Simulation summary

Compound  Space group  Case  Method  Remark  Result
IrCuS2  P21/m  -  PBEsol  -  a-axis length 6.169 angstrom; b-axis length 3.559 angstrom; c-axis lattice parameter 6.837 angstrom
ZnFeLa2O6  R-3  strontium incorporated on the lanthanum sublattice, 1 out of 8  r²SCAN  -  a-axis length 5.555 angstrom; c-axis lattice parameter 13.32 angstrom; mean dopant–neighbour distance over the 9 closest atoms 2.711 angstrom; relative change in mean atomic volume -0.494 %
hexagonal WC  -  selenium incorporated on the carbon sublattice, 1 out of 18  r²SCAN  -  ΔE_sub 3.48 eV
Bi2Cs3Cl9  P321  (10-11) surface plane, 10.8 Å slab  HSE06  doubtful: it includes the strain energy of another functional's geometry  E_surf 0.08 J/m^2